DFT results

When an orthorhombic (Pca2_1) Hf0.5Zr0.5O2(001) ferroelectric capacitor with Zr-terminated ZrB2(0001) electrodes at zero bias (film thickness 8 cation planes, chemically ordered alloy, AlB2-structured ZrB2 strained in-plane to match the film, atomically sharp interfaces, single-domain state, P measured from cubic fluorite) is calculated with RPBE on r²SCAN+rVV10 geometries (remark: the same calculation in HSE06 missed its lab check; the film became distorted at an interface), the electron barrier (interface that the polarization points away from) is 0.91 eV and the electron barrier (interface that the polarization points toward) is 0.25 eV. We ran RPBE on r²SCAN+rVV10 geometries on a shorted capacitor of polar (Pca21) ZrO2 (111) between Ru(0001) electrodes (6 cation planes thick, hcp Ru strained to fit the film, abrupt single-domain model, polarization counted from cubic fluorite, with 1/2 N added for each outermost cation at its top interface, polarized away from the top interface) (remark: the same calculation in HSE06 missed its lab check) and found that its electron barrier (interface that the polarization points away from) is 1.69 eV, its electron barrier (interface that the polarization points toward) is 1.67 eV, its hole barrier (interface that the polarization points away from) is 2.23 eV and its hole barrier (interface that the polarization points toward) is 2.25 eV.